Relaxed structures from a DFT study of interstitial Fe near the interface of Si4O5N2 on Si(001)

They can include metastable forms and reference structures, such as a clean host or a free molecule. Learned potentials proposed many of the starting structures, and made any amorphous part.

A periodic cell (FeH6N22O54Si154, charge +1, net moment 3 μB), relaxed in r2SCAN:
237
Lattice="11.5491 0 0 0 11.5491 0 -0.5436 -0.5228 28.8671" pbc="T T T"
O 10.915 7.23 0.076
Fe 1.219 6.211 0.173
O 0.422 11.345 0.299
O 3.322 11.323 0.337
Si 10.324 11.407 0.483
Si 2.195 3.549 0.606
Si 9.304 3.814 0.58
O 5.19 6.027 0.622
Si 4.966 11.254 0.632
Si 4.708 7.562 0.706
Si 5.208 3.282 0.818
Si 9.467 7.424 0.99
Si 1.865 11.39 1.125
Si 2.471 7.669 1.279
Si 9.569 1.767 1.814
O 5.794 8.114 1.778
Si 9.591 9.565 1.948
Si 5.501 1.463 2.134
Si 5.511 5.214 2.054
Si 1.844 1.865 2.237
Si 1.813 5.466 2.216
Si 9.398 5.499 2.234
Si 5.618 9.685 2.289
Si 1.845 9.528 2.473
Si 7.596 1.722 3.273
Si 11.357 1.857 3.419
Si 7.418 5.607 3.441
Si 7.676 9.669 3.419
Si 11.374 5.532 3.52
Si 11.343 9.452 3.544
Si 3.715 1.737 3.632
Si 3.734 5.568 3.566
Si 3.769 9.576 3.758
Si 7.525 7.618 4.723
Si 7.62 -0.051 4.843
Si 7.517 3.646 4.754
Si 11.376 11.451 4.802
Si 11.369 3.666 4.914
Si 3.731 7.532 4.913
Si 11.368 7.501 4.852
Si 3.726 3.676 4.951
Si 3.685 -0.088 5.064
Si 5.692 -0.111 6.244
Si 9.502 -0.094 6.225
Si 5.671 3.669 6.244
Si 9.413 3.686 6.208
Si 1.756 7.534 6.211
Si 9.419 7.536 6.17
Si 5.675 7.563 6.213
Si 1.761 3.678 6.258
Si 1.698 11.431 6.255
Si 9.459 9.486 7.534
Si 1.745 1.772 7.626
Si 5.653 1.768 7.623
Si 9.466 1.789 7.615
Si 1.762 5.625 7.597
Si 5.669 5.628 7.573
Si 9.432 5.628 7.566
Si 1.727 9.479 7.551
Si 5.638 9.492 7.572
Si 3.698 1.752 8.938
Si 3.715 5.633 8.931
Si 11.37 5.632 8.944
Si 3.666 9.498 8.885
Si 7.554 9.496 8.934
Si 11.375 9.488 8.92
Si -0.161 1.779 8.979
Si 7.551 1.757 8.982
Si 7.548 5.631 8.974
Si -0.16 -0.161 10.33
Si 3.673 -0.168 10.3
Si 7.535 -0.162 10.35
Si -0.157 3.697 10.312
Si 3.699 3.677 10.275
Si 7.535 3.685 10.301
Si -0.16 7.589 10.286
Si 3.674 7.597 10.266
Si 7.544 7.585 10.299
Si 9.453 3.645 11.634
Si 5.608 3.686 11.647
Si 9.476 7.608 11.642
Si 5.594 7.662 11.624
Si 1.777 -0.171 11.702
Si 5.573 -0.162 11.682
Si 9.471 -0.155 11.701
Si 1.786 3.66 11.65
Si 1.761 7.56 11.666
Si 9.492 5.616 12.855
Si 5.544 5.698 12.862
Si 5.57 1.758 13.031
Si 1.765 5.589 12.974
Si 1.756 1.756 13.072
Si 9.454 1.762 13.07
Si 1.815 9.462 13.09
Si 5.622 9.522 13.126
Si 9.459 9.494 13.089
Si 7.525 5.775 14.053
Si -0.204 5.436 14.259
Si 3.7 5.675 14.321
Si 7.488 1.723 14.392
Si 3.681 1.812 14.45
Si -0.141 9.417 14.407
Si -0.174 1.708 14.452
Si 3.719 9.459 14.54
Si 7.563 9.625 14.525
Si 7.33 3.857 15.293
Si -0.12 7.362 15.535
Si 7.53 7.55 15.599
Si -0.179 -0.241 15.814
Si 3.739 -0.102 15.827
Si -0.26 3.611 15.846
Si 3.613 3.808 15.757
Si 3.733 7.475 15.884
Si 7.624 -0.017 16.066
Si 9.067 3.854 16.755
Si 5.624 4.444 16.806
Si 9.489 7.083 16.777
Si 5.776 6.797 16.95
Si 1.684 6.877 16.938
Si 1.749 0.172 17.033
H 1.733 1.671 17.05
Si 1.705 4.372 17.073
Si 5.583 -0.047 17.32
N 9.283 5.427 17.411
Si 9.682 -0.047 17.475
O 8.305 2.758 17.792
O 1.361 7.84 18.239
O 5.361 10.104 18.219
N 5.652 1.339 18.44
O 6.04 3.953 18.355
N 9.774 7.628 18.42
O 10.245 1.113 18.525
O 6.265 6.972 18.513
O 9.474 10.23 18.466
Si 6.9 2.598 18.615
O 1.984 3.709 18.559
Si 9.696 6 18.944
Si 1.841 -0.061 19.366
Si 9.383 8.931 19.422
O 11.126 5.427 19.453
N 3.556 -0.111 19.624
O 3.406 8.659 19.573
Si 4.42 9.93 19.558
Si 1.798 8.368 19.695
Si 4.537 1.312 19.797
Si 7.126 7.057 19.881
Si 10.864 1.32 20.028
N 1.042 1.482 19.957
Si 1.921 3.03 20.033
N 7.794 8.656 20.011
O 7.396 2.32 20.123
N 8.473 5.915 20.119
N 1.178 9.985 20.065
N 3.483 2.518 20.578
O 1.343 7.092 20.687
O 7.554 -0.309 20.799
Si 0.44 5.687 20.807
O 10.359 9.024 20.772
O 5.405 9.693 20.82
O 10.595 -0.002 20.913
O 10.134 2.506 20.873
H 6.144 6.83 20.943
O 1.318 4.284 20.98
Si 7.01 9.739 21.059
Si 7.04 1.174 21.236
Si -0.116 10.195 21.18
N 5.362 1.143 21.354
Si 8.996 5.629 21.718
N 10.733 5.845 22.016
H 2.887 0.523 22.098
Si 3.875 1.606 22.075
Si 9.242 2.661 22.239
O 8.61 4.146 22.233
O 7.996 1.635 22.458
O 8.09 6.67 22.577
O 7.315 9.266 22.598
O 0.521 10.377 22.678
Si 7.215 7.814 23.301
O 5.627 7.427 23.366
O 10.183 2.431 23.527
O 3.949 2.042 23.651
Si 10.947 6.165 23.687
H 1.16 4.651 23.761
O 10.805 7.759 23.998
Si 1.006 10.894 24.157
H 7.006 4.396 24.273
N 0.835 5.442 24.305
O 3.21 8.088 24.339
O 2.517 -0.08 24.374
O 9.657 5.551 24.48
O 0.061 0.559 24.646
Si 4.691 7.509 24.682
Si 3.584 1.03 24.909
Si 10.466 1.656 24.905
N 7.819 7.748 24.91
N 7.071 4.946 25.119
N 0.865 9.485 25.123
Si 8.339 6.079 25.265
Si 10.887 8.761 25.272
O 4.913 0.262 25.427
O 4.571 6.021 25.366
O 9.772 9.916 25.387
Si 2.181 8.505 25.541
O 9.191 0.917 25.579
N 5.363 8.607 25.828
O 10.943 2.806 25.937
Si 1.363 5.539 25.933
Si 7.045 8.821 26.033
N 7.268 10.54 26.032
O 3.025 1.942 26.128
Si 5.711 5.135 26.141
O 1.777 7.072 26.208
Si 8.896 11.009 26.224
O 2.472 4.462 26.397
O 10.827 7.875 26.629
Si 5.928 -0.09 26.657
O 2.94 9.369 26.664
N 5.101 3.658 26.777
N 8.808 6.099 26.904
Si 3.413 3.271 26.999
N 0.026 5.23 27.058
Si 4.438 9.095 27.177
O 6.49 1.286 27.308
Si -0.401 3.542 27.334
Si 10.378 6.49 27.308
O 6.264 6.016 27.405
O 7.451 8.353 27.547
O 9.261 10.996 27.811
Si 6.093 2.75 27.918
Si 7.599 6.767 27.936
N 5.098 10.525 27.884
O 0.74 2.729 28.133
O 4.339 7.87 28.217
O 9.937 3.596 28.37
O 7.464 3.433 28.451
N 3.202 2.992 28.718
H 1.375 7.212 28.654

A periodic cell (FeH6N22O54Si154, net moment 2 μB), relaxed in r2SCAN:
237
Lattice="11.5491 0 0 0 11.5491 0 -0.5436 -0.5228 28.8671" pbc="T T T"
O 10.937 7.187 0.134
Fe 1.505 5.875 0.159
O 0.408 11.371 0.319
O 3.308 11.354 0.339
Si 2.083 3.654 0.413
Si 10.317 11.428 0.514
Si 9.326 3.804 0.57
O 5.141 6.046 0.619
Si 4.949 11.269 0.632
Si 4.656 7.584 0.698
Si 5.141 3.288 0.792
Si 9.494 7.414 1.005
Si 1.855 11.463 1.143
Si 2.408 7.715 1.208
Si 9.56 1.784 1.84
O 5.713 8.111 1.816
Si 5.445 5.22 2.045
Si 9.581 9.568 1.952
Si 5.476 1.484 2.131
Si 1.827 1.994 2.163
Si 9.396 5.495 2.24
Si 1.746 5.656 2.288
Si 5.58 9.693 2.295
Si 1.824 9.564 2.448
Si 7.573 1.74 3.272
Si 11.372 1.905 3.41
Si 7.385 5.604 3.409
Si 7.652 9.674 3.406
Si 11.334 9.489 3.55
Si 3.668 1.772 3.601
Si 3.688 5.584 3.585
Si 11.332 5.616 3.575
Si 3.73 9.591 3.759
Si 7.501 7.621 4.708
Si 11.363 -0.054 4.794
Si 7.594 -0.041 4.831
Si 7.496 3.663 4.751
Si 11.359 3.709 4.915
Si 3.714 7.547 4.919
Si 11.324 7.562 4.896
Si 3.65 -0.056 5.041
Si 3.711 3.69 4.953
Si 5.661 -0.09 6.226
Si 9.48 -0.066 6.212
Si 5.653 3.682 6.244
Si 9.398 3.71 6.202
Si 1.737 7.56 6.217
Si 5.657 7.586 6.212
Si 9.376 7.577 6.188
Si 1.677 -0.095 6.254
Si 1.748 3.698 6.261
Si 9.426 9.523 7.541
Si 1.727 1.792 7.628
Si 5.637 1.782 7.62
Si 9.444 1.812 7.61
Si 1.746 5.646 7.596
Si 5.652 5.646 7.567
Si 9.412 5.652 7.563
Si 1.71 9.503 7.552
Si 5.621 9.517 7.566
Si 3.683 1.766 8.936
Si 3.7 5.649 8.928
Si 11.352 5.648 8.94
Si 3.651 9.516 8.883
Si 7.528 9.527 8.94
Si 11.354 9.507 8.916
Si 7.533 1.772 8.981
Si 11.367 1.794 8.976
Si 7.53 5.647 8.971
Si 3.66 -0.153 10.299
Si -0.177 -0.146 10.329
Si -0.174 3.712 10.308
Si 3.686 3.692 10.272
Si 7.518 3.701 10.299
Si -0.176 7.605 10.28
Si 3.661 7.613 10.262
Si 7.527 7.605 10.291
Si 7.517 -0.14 10.358
Si 1.772 3.671 11.647
Si 5.593 3.699 11.647
Si 9.437 3.658 11.631
Si 9.46 7.62 11.636
Si 5.58 7.675 11.62
Si 1.763 -0.16 11.698
Si 5.556 -0.146 11.687
Si 9.457 -0.142 11.702
Si 1.747 7.572 11.659
Si 9.479 5.628 12.851
Si 5.533 5.711 12.86
Si 5.556 1.772 13.034
Si 1.754 5.6 12.97
Si 1.744 1.766 13.069
Si 9.442 1.774 13.069
Si 1.803 9.469 13.085
Si 5.61 9.531 13.125
Si 9.447 9.502 13.085
Si 7.514 5.785 14.052
Si -0.216 5.445 14.255
Si 3.689 5.684 14.319
Si -0.185 1.714 14.449
Si 7.477 1.731 14.39
Si -0.152 9.42 14.4
Si 3.668 1.82 14.45
Si 3.707 9.462 14.537
Si 7.553 9.627 14.521
Si 7.323 3.866 15.291
Si -0.128 7.368 15.534
Si 7.525 7.555 15.604
Si -0.188 -0.241 15.807
Si 3.727 -0.1 15.823
Si -0.267 3.617 15.841
Si 3.605 3.816 15.754
Si 3.727 7.48 15.887
Si 7.616 -0.016 16.057
Si 9.063 3.858 16.749
Si 5.617 4.449 16.804
Si 9.484 7.085 16.782
Si 1.677 6.883 16.938
Si 1.738 0.167 17.03
Si 5.772 6.8 16.956
H 1.72 1.665 17.054
Si 1.696 4.377 17.07
Si 5.577 -0.052 17.308
N 9.283 5.427 17.413
Si 9.674 -0.058 17.468
O 8.302 2.757 17.781
O 1.355 7.846 18.239
O 5.365 10.101 18.214
N 5.644 1.339 18.419
O 6.037 3.951 18.35
N 9.775 7.625 18.425
O 10.246 1.1 18.514
O 6.271 6.963 18.518
O 9.463 10.223 18.463
Si 6.896 2.594 18.601
O 1.978 3.708 18.552
Si 9.701 5.996 18.948
Si 1.838 -0.068 19.363
Si 9.382 8.927 19.427
O 11.134 5.428 19.454
N 3.555 -0.118 19.608
O 3.409 8.655 19.565
Si 4.425 9.926 19.553
Si 1.8 8.366 19.697
Si 4.534 1.307 19.779
N 1.042 1.478 19.947
Si 7.132 7.042 19.89
Si 10.864 1.313 20.016
Si 1.92 3.027 20.026
N 7.795 8.644 20.018
O 7.392 2.305 20.105
N 8.481 5.902 20.123
N 1.182 9.982 20.073
N 3.483 2.511 20.562
O 1.354 7.088 20.685
O 7.556 -0.323 20.798
O 10.118 2.502 20.835
Si 0.446 5.685 20.813
O 10.36 9.025 20.773
O 5.406 9.685 20.817
O 10.602 -0.004 20.911
H 6.145 6.811 20.945
O 1.322 4.278 20.975
Si 7.011 9.725 21.069
Si 7.036 1.162 21.222
Si -0.112 10.191 21.192
N 5.358 1.127 21.329
Si 9.011 5.623 21.726
N 10.746 5.852 22.02
H 2.876 0.515 22.073
Si 3.874 1.588 22.057
Si 9.246 2.642 22.218
O 8.633 4.134 22.234
O 7.983 1.636 22.442
O 8.101 6.672 22.564
O 7.321 9.256 22.605
O 0.517 10.363 22.69
Si 7.235 7.803 23.318
O 5.647 7.417 23.373
O 10.214 2.344 23.464
O 3.973 2.005 23.629
Si 10.957 6.163 23.7
H 1.116 4.61 23.793
O 10.807 7.75 24.031
Si 1.025 10.865 24.175
H 7.064 4.369 24.304
N 0.845 5.442 24.305
O 3.235 8.071 24.349
O 2.548 -0.125 24.352
O 9.66 5.531 24.459
O 0.101 0.544 24.671
Si 4.72 7.502 24.697
Si 3.617 0.987 24.89
Si 10.488 1.639 24.886
N 7.846 7.734 24.921
N 7.107 4.94 25.136
N 0.89 9.453 25.137
Si 8.379 6.065 25.297
Si 10.916 8.724 25.331
O 4.954 0.232 25.404
O 4.61 6.018 25.38
O 9.805 9.881 25.465
O 9.222 0.888 25.564
Si 2.208 8.472 25.558
O 10.904 2.865 25.841
N 5.392 8.612 25.827
Si 1.383 5.505 25.937
Si 7.074 8.813 26.044
N 7.293 10.533 26.046
O 3.065 1.901 26.096
Si 5.744 5.122 26.154
O 1.82 7.033 26.219
O 2.508 4.411 26.299
Si 8.919 11.002 26.253
Si 5.949 -0.094 26.663
O 10.896 7.816 26.67
O 2.963 9.346 26.675
N 5.125 3.644 26.764
N 8.869 6.089 26.926
Si 3.435 3.241 26.958
N 0.085 5.166 27.092
Si 4.467 9.093 27.182
O 6.499 1.287 27.314
Si -0.377 3.462 27.31
O 6.308 5.999 27.414
Si 10.449 6.436 27.39
O 7.485 8.339 27.55
O 9.248 11.032 27.843
Si 6.086 2.745 27.939
Si 7.642 6.753 27.949
N 5.103 10.534 27.887
O 0.723 2.473 27.961
O 4.407 7.865 28.211
O 9.909 3.469 28.288
O 7.438 3.437 28.505
N 3.171 2.968 28.653
H 1.215 7.226 28.687

A periodic cell (FeH6N22O54Si154, charge -4), relaxed in r2SCAN:
237
Lattice="11.5491 0 0 0 11.5491 0 -0.5436 -0.5228 28.8671" pbc="T T T"
O 10.954 7.294 0.116
O 0.407 11.34 0.306
O 3.302 11.379 0.294
O 6.667 6.626 0.52
Si 10.311 11.39 0.521
Si 9.234 3.834 0.568
Si 4.985 7.259 0.621
Si 4.939 11.331 0.63
Si 2.215 3.578 0.677
Si 5.228 3.519 0.776
Si 2.409 7.321 0.956
Si 9.515 7.433 0.965
Si 1.864 11.299 1.13
Fe 3.906 5.469 1.222
Si 6.082 5.409 1.716
Si 9.552 1.782 1.804
O 5.399 8.168 1.911
Si 1.681 5.463 2.048
Si 9.606 9.543 1.973
Si 5.498 1.629 2.055
Si 1.876 1.804 2.216
Si 9.404 5.523 2.25
Si 1.941 9.274 2.264
Si 5.524 9.736 2.296
Si 7.58 1.745 3.242
Si 11.379 1.854 3.385
Si 3.713 5.616 3.412
Si 7.643 9.66 3.369
Si 11.401 5.518 3.479
Si 7.483 5.639 3.538
Si 11.454 9.415 3.457
Si 3.737 1.793 3.609
Si 3.7 9.612 3.749
Si 11.419 11.422 4.743
Si 7.605 -0.054 4.798
Si 7.528 3.642 4.759
Si 3.738 7.525 4.835
Si 11.402 7.497 4.817
Si 7.554 7.662 4.759
Si 11.399 3.664 4.887
Si 3.739 3.773 4.869
Si 3.669 -0.041 5.032
Si 1.702 -0.086 6.247
Si 5.683 -0.113 6.214
Si 9.518 -0.107 6.161
Si 1.795 3.698 6.221
Si 5.656 3.682 6.213
Si 9.437 3.689 6.184
Si 1.788 7.547 6.177
Si 5.66 7.577 6.184
Si 9.463 7.565 6.161
Si 5.671 5.638 7.543
Si 9.451 5.639 7.538
Si 1.745 9.492 7.527
Si 9.487 9.504 7.521
Si 1.749 1.803 7.612
Si 5.645 1.776 7.592
Si 9.479 1.78 7.571
Si 1.77 5.64 7.565
Si 5.641 9.497 7.554
Si 3.7 1.759 8.929
Si 7.556 1.758 8.946
Si -0.166 5.645 8.929
Si 3.72 5.643 8.915
Si 7.556 5.642 8.947
Si -0.153 9.515 8.914
Si 3.675 9.51 8.883
Si 7.567 9.508 8.91
Si -0.163 1.792 8.963
Si 3.674 -0.157 10.302
Si 7.541 -0.156 10.335
Si -0.155 -0.138 10.331
Si -0.156 3.71 10.303
Si 3.699 3.687 10.267
Si 7.538 3.688 10.276
Si -0.152 7.604 10.275
Si 3.678 7.6 10.262
Si 7.55 7.596 10.28
Si 1.786 3.669 11.642
Si 5.612 3.695 11.628
Si 9.45 3.655 11.624
Si 9.481 7.625 11.629
Si 5.602 7.671 11.609
Si 1.778 -0.153 11.707
Si 5.579 -0.155 11.675
Si 9.472 -0.142 11.7
Si 1.767 7.573 11.653
Si 9.491 5.63 12.845
Si 5.548 5.702 12.85
Si 5.562 1.77 13.024
Si 1.759 5.604 12.966
Si 1.757 1.772 13.082
Si 9.447 1.772 13.076
Si 1.808 9.472 13.085
Si 5.617 9.53 13.127
Si 9.452 9.507 13.097
Si 7.522 5.781 14.056
Si -0.205 5.459 14.267
Si 3.698 5.686 14.32
Si 7.476 1.737 14.402
Si -0.145 9.431 14.422
Si -0.183 1.73 14.468
Si 3.685 1.829 14.463
Si 3.704 9.47 14.545
Si 7.553 9.631 14.543
Si 7.313 3.87 15.307
Si -0.134 7.376 15.556
Si 7.51 7.55 15.602
Si -0.207 -0.22 15.832
Si 3.727 -0.091 15.839
Si 3.609 3.821 15.77
Si -0.264 3.642 15.856
Si 3.714 7.485 15.888
Si 7.614 -0.015 16.074
Si 9.056 3.868 16.76
Si 5.617 4.462 16.817
Si 9.467 7.104 16.78
Si 5.762 6.802 16.949
Si 1.673 6.883 16.941
Si 1.73 0.187 17.046
H 1.701 1.682 17.107
Si 1.694 4.4 17.072
Si 5.571 -0.04 17.333
N 9.255 5.442 17.427
Si 9.662 -0.023 17.496
O 8.293 2.784 17.826
O 1.367 7.868 18.25
O 5.354 10.125 18.269
O 6.019 3.964 18.38
N 9.745 7.641 18.441
N 5.635 1.348 18.469
O 6.254 7.004 18.52
O 9.466 10.254 18.504
O 10.211 1.127 18.584
Si 6.883 2.614 18.63
O 1.967 3.723 18.573
Si 9.662 6.012 18.956
Si 1.822 -0.051 19.379
Si 9.364 8.944 19.44
O 11.092 5.439 19.472
O 3.399 8.675 19.633
Si 4.415 9.947 19.603
N 3.538 -0.1 19.662
Si 1.784 8.38 19.711
Si 4.519 1.327 19.819
Si 7.103 7.076 19.895
N 1.021 1.494 19.988
Si 1.897 3.047 20.044
N 7.776 8.676 20.043
Si 10.844 1.327 20.076
O 7.377 2.333 20.144
N 8.44 5.924 20.134
N 1.161 9.996 20.087
N 3.456 2.529 20.605
O 1.318 7.103 20.699
O 7.539 -0.289 20.837
Si 0.399 5.704 20.828
O 10.344 9.03 20.79
O 10.125 2.504 20.946
H 6.111 6.849 20.946
O 5.402 9.716 20.87
O 10.586 0.001 20.959
O 1.289 4.301 20.994
Si 7.012 9.751 21.114
Si -0.128 10.192 21.211
Si 7.019 1.195 21.262
N 5.341 1.164 21.38
Si 8.962 5.66 21.741
N 10.692 5.868 22.024
H 2.871 0.51 22.109
Si 3.845 1.604 22.102
Si 9.219 2.683 22.304
O 8.585 4.166 22.251
O 7.959 1.665 22.49
O 8.067 6.728 22.565
O 7.359 9.3 22.645
O 0.508 10.356 22.702
O 5.619 7.541 23.348
Si 7.226 7.846 23.374
O 10.121 2.449 23.614
O 3.904 2.027 23.676
H 1.185 4.756 23.685
Si 10.895 6.191 23.709
O 10.758 7.796 23.97
H 7.199 4.331 24.14
Si 0.954 10.872 24.203
N 0.796 5.485 24.267
O 3.172 8.129 24.329
O 2.459 -0.08 24.392
O 9.613 5.588 24.501
O -0.008 0.538 24.645
Si 4.653 7.524 24.654
Si 3.552 1.001 24.943
Si 10.407 1.633 24.986
N 7.091 4.892 24.97
N 7.791 7.716 24.982
O 4.53 5.96 25.128
N 0.824 9.466 25.161
Si 10.842 8.724 25.307
O 4.881 0.195 25.387
Si 8.305 6.038 25.382
O 9.746 9.897 25.407
O 9.116 0.861 25.584
Si 2.151 8.485 25.567
Si 5.683 5.08 25.913
Si 1.281 5.524 25.926
N 5.3 8.562 25.857
O 10.902 2.714 26.054
N 7.227 10.451 26.084
O 3.016 1.898 26.175
O 2.428 4.423 26.214
O 1.764 7.043 26.185
Si 6.982 8.719 26.152
Si 8.845 10.954 26.263
N 5.074 3.643 26.63
O 10.771 7.798 26.61
Si 5.884 -0.146 26.651
O 2.904 9.325 26.707
Si 3.381 3.322 26.93
N -0.042 5.202 26.974
N 8.756 6.04 27.017
O 6.257 6.07 27.028
O 6.43 1.261 27.23
Si 4.401 9.038 27.237
Si -0.402 3.575 27.403
Si 10.365 6.428 27.406
O 7.303 8.251 27.672
Si 6.053 2.747 27.83
O 9.24 10.965 27.834
N 5.052 10.509 27.88
Si 7.417 6.62 28.112
O 0.771 2.803 28.179
O 7.49 3.366 28.289
O 4.339 7.842 28.288
O 9.94 3.597 28.439
H 1.324 7.174 28.506
N 3.188 3.21 28.657

A periodic cell (FeH6N22O54Si154, charge +1, net moment 1 μB), relaxed in r2SCAN:
237
Lattice="11.5491 0 0 0 11.5491 0 -0.5436 -0.5228 28.8671" pbc="T T T"
O 10.947 7.201 0.091
Fe 1.19 6.237 0.185
O 3.319 11.332 0.331
O 0.415 11.354 0.289
Si 10.318 11.419 0.481
Si 2.194 3.558 0.603
Si 9.301 3.825 0.58
O 5.197 6.031 0.605
Si 4.964 11.266 0.626
Si 4.7 7.562 0.684
Si 5.203 3.285 0.813
Si 9.481 7.425 0.997
Si 1.86 11.385 1.112
Si 2.445 7.623 1.193
Si 9.564 1.776 1.813
O 5.786 8.119 1.754
Si 9.587 9.571 1.941
Si 5.487 5.221 2.044
Si 5.494 1.469 2.133
Si 1.838 1.857 2.225
Si 1.72 5.432 2.193
Si 9.376 5.502 2.241
Si 5.61 9.686 2.272
Si 1.823 9.482 2.411
Si 7.588 1.727 3.269
Si 11.354 1.86 3.415
Si 7.391 5.613 3.437
Si 7.664 9.668 3.408
Si 11.337 5.531 3.546
Si 3.677 5.586 3.519
Si 11.34 9.451 3.528
Si 3.702 1.74 3.622
Si 3.746 9.565 3.717
Si 7.5 3.651 4.748
Si 7.507 7.622 4.718
Si 7.608 -0.051 4.833
Si 11.369 11.449 4.791
Si 3.697 3.69 4.927
Si 11.347 3.658 4.924
Si 3.705 7.534 4.892
Si 11.347 7.511 4.854
Si 3.663 11.452 5.036
Si 9.49 -0.096 6.215
Si 5.645 3.679 6.226
Si 9.389 3.684 6.211
Si 1.739 7.538 6.204
Si 9.399 7.542 6.169
Si 5.649 7.565 6.199
Si 1.687 11.431 6.246
Si 5.671 11.432 6.223
Si 1.746 3.683 6.254
Si 1.713 9.482 7.546
Si 9.442 9.489 7.532
Si 1.733 1.773 7.618
Si 5.628 1.769 7.602
Si 9.448 1.785 7.61
Si 1.746 5.63 7.591
Si 5.651 5.632 7.563
Si 9.417 5.631 7.562
Si 5.62 9.492 7.562
Si 3.683 1.754 8.931
Si 3.7 5.637 8.926
Si 11.356 5.636 8.939
Si 3.651 9.502 8.881
Si 7.535 9.498 8.927
Si 11.36 9.491 8.915
Si 7.527 1.757 8.969
Si 11.373 1.781 8.971
Si 7.531 5.634 8.966
Si -0.173 -0.157 10.325
Si 3.66 -0.165 10.296
Si 7.516 -0.158 10.343
Si -0.171 3.699 10.305
Si 3.686 3.681 10.269
Si 7.518 3.686 10.291
Si -0.173 7.592 10.282
Si 3.661 7.601 10.262
Si 7.529 7.588 10.293
Si 9.438 3.648 11.626
Si 1.773 3.664 11.646
Si 5.595 3.69 11.642
Si 9.462 7.612 11.637
Si 5.58 7.666 11.621
Si 1.764 -0.166 11.698
Si 5.559 -0.157 11.681
Si 9.455 -0.15 11.693
Si 1.748 7.565 11.663
Si 9.479 5.619 12.849
Si 5.533 5.702 12.859
Si 5.558 1.764 13.029
Si 1.754 5.593 12.971
Si 1.745 1.761 13.068
Si 9.441 1.766 13.065
Si 1.803 9.466 13.088
Si 5.61 9.526 13.125
Si 9.446 9.499 13.083
Si 7.513 5.78 14.05
Si -0.216 5.442 14.256
Si 3.689 5.68 14.319
Si -0.186 1.714 14.448
Si 7.477 1.73 14.389
Si 3.669 1.818 14.448
Si -0.154 9.422 14.404
Si 3.708 9.464 14.539
Si 7.553 9.629 14.523
Si 7.322 3.864 15.292
Si -0.13 7.368 15.533
Si 7.522 7.554 15.598
Si -0.187 -0.235 15.812
Si 3.73 -0.095 15.826
Si -0.269 3.617 15.843
Si 3.604 3.814 15.756
Si 3.724 7.48 15.884
Si 7.616 -0.01 16.063
Si 9.06 3.861 16.755
Si 5.616 4.45 16.806
Si 9.481 7.089 16.778
Si 1.675 6.885 16.939
Si 1.74 0.177 17.033
H 1.723 1.676 17.049
Si 5.769 6.803 16.952
Si 1.695 4.378 17.073
Si 5.576 -0.04 17.319
N 9.277 5.433 17.415
Si 9.675 -0.04 17.474
O 8.298 2.764 17.789
O 1.353 7.849 18.24
O 5.355 10.112 18.218
N 5.646 1.346 18.439
O 6.034 3.959 18.354
N 9.768 7.636 18.42
O 10.241 1.121 18.524
O 6.264 6.976 18.514
O 9.468 10.239 18.466
Si 6.894 2.605 18.614
O 1.974 3.716 18.558
Si 9.692 6.009 18.948
Si 1.835 -0.052 19.368
Si 9.378 8.94 19.423
O 11.122 5.438 19.461
N 3.551 -0.103 19.623
O 3.401 8.668 19.571
Si 4.416 9.939 19.557
Si 1.793 8.377 19.696
Si 4.532 1.32 19.797
Si 7.124 7.065 19.885
Si 10.859 1.329 20.027
N 1.037 1.49 19.957
Si 1.916 3.039 20.034
N 7.789 8.665 20.013
O 7.392 2.329 20.122
N 8.473 5.926 20.126
N 1.174 9.994 20.069
N 3.478 2.527 20.577
O 1.342 7.102 20.689
O 7.55 -0.3 20.802
Si 0.439 5.697 20.814
O 10.354 9.033 20.773
O 5.4 9.703 20.819
O 10.588 0.007 20.911
O 10.13 2.515 20.871
H 6.141 6.839 20.946
O 1.317 4.293 20.982
Si 7.005 9.748 21.061
Si 7.037 1.184 21.237
Si -0.122 10.205 21.183
N 5.358 1.154 21.354
Si 8.999 5.642 21.726
N 10.737 5.859 22.028
H 2.885 0.531 22.097
Si 3.871 1.615 22.075
Si 9.241 2.671 22.24
O 8.613 4.157 22.238
O 7.993 1.648 22.458
O 8.09 6.68 22.584
O 7.309 9.275 22.599
O 0.508 10.393 22.683
Si 7.212 7.824 23.306
O 5.625 7.435 23.371
O 10.185 2.438 23.526
O 3.946 2.05 23.651
Si 10.95 6.183 23.7
H 1.195 4.707 23.787
O 10.79 7.775 24.012
Si 1.002 10.908 24.162
H 7.013 4.401 24.289
N 0.841 5.484 24.334
O 2.516 -0.073 24.369
O 3.205 8.091 24.35
O 9.66 5.56 24.486
O 0.066 0.578 24.66
Si 4.691 7.52 24.688
Si 3.586 1.033 24.907
Si 10.468 1.676 24.911
N 7.819 7.76 24.914
N 7.076 4.958 25.13
N 0.864 9.497 25.127
Si 8.342 6.093 25.269
Si 10.885 8.778 25.283
O 4.918 0.263 25.415
O 4.576 6.035 25.377
O 9.773 9.935 25.392
O 9.193 0.936 25.584
Si 2.182 8.521 25.553
N 5.365 8.622 25.828
O 10.934 2.837 25.939
Si 1.382 5.566 25.964
Si 7.046 8.834 26.036
N 7.269 10.552 26.03
O 3.037 1.933 26.138
Si 5.714 5.147 26.151
Si 8.894 11.027 26.224
O 2.477 4.443 26.339
O 1.79 7.1 26.253
O 10.827 7.901 26.649
Si 5.929 -0.078 26.651
O 2.946 9.409 26.654
N 5.101 3.67 26.78
N 8.816 6.119 26.909
Si 3.411 3.277 26.992
N 0.038 5.259 27.08
Si 4.438 9.116 27.171
O 6.49 1.3 27.299
Si -0.402 3.566 27.338
Si 10.385 6.507 27.311
O 6.272 6.03 27.413
O 7.452 8.368 27.552
O 9.251 11.015 27.813
Si 6.091 2.76 27.916
Si 7.607 6.782 27.941
N 5.102 10.541 27.882
O 0.735 2.753 28.133
O 4.322 7.886 28.204
O 7.465 3.441 28.446
O 9.937 3.624 28.377
H 2.068 5.556 28.639
N 3.199 2.989 28.712
